Computed values

At the r2SCAN ΔSCF on r2SCAN+rVV10 geometries level, a Br atom (bonded to Ti, and to Ti of the surface; Br-Ti 2.87 Å, Br-surface Ti 2.71 Å; one of 2 alike) of intact adsorbed TiBr4 on bare TiSi2 (001) substrate (C54 phase) (adsorbate coverage of 0.64 per nm²) (remark: its lab check passed, but had no case like this; the thin slab distorts; the surface is metastable, as it has a lower form; partly dissociated, with a bond stretched by over 18%) shows a binding energy of the Br 3d5/2 photoemission line (zero at the Fermi level, calibrated using one measured line) of 68.96 eV.

At the PBEsol ΔSCF on r2SCAN+rVV10 geometries level, a Br atom (bonded to Hf, and to Zr of the surface; accepting an H bond from O; one of 2 alike) of intact adsorbed HfBr4 on hydroxylated monoclinic ZrO2 (-111) facet with 4.5 μ-OH groups per nm² (adsorbate coverage of 0.75 per nm²) (remark: its lab check passed, but had no case like this; a bond of the surface opens) shows a Br 3d5/2 BE (vs. E_vac of the adsorbate-free surface, one-point calibration to experiment) of 73.76 eV.